Computed values

* InSe (space group I4/mcm): DFT-LDA (remark: without LO-TO splitting) top zone-centre optical mode 236 cm-1; vs lab value: InSe (γ (3R), R3m): highest zone-centre phonon 225 cm⁻¹ (single crystal, A1 nonpolar mode, Raman scattering)
* perovskite-type BInSc3: BLYP (remark: without LO-TO splitting) top zone-centre optical mode 420 cm-1